Computed values

When the tantalum tungsten carbide TaWC2 [P4/mmm] (under biaxial strain of -1.2% in the (001) plane) is calculated with PBEsol, the D(E) averaged from about 0.2 eV below to about 0.2 eV above E_F is 0.393 states/eV per atom, the mean Fermi velocity ⟨v_F⟩ is 8.397 10⁵ m/s and the half-trace of the in-plane stress tensor (compression negative) is -11.62 GPa. We ran LDA on Si4Ge3C [P-43m] (remark: doubtful) and found that its D(E) averaged from about 0.2 eV below to about 0.2 eV above E_F is 0.058 states/eV per atom.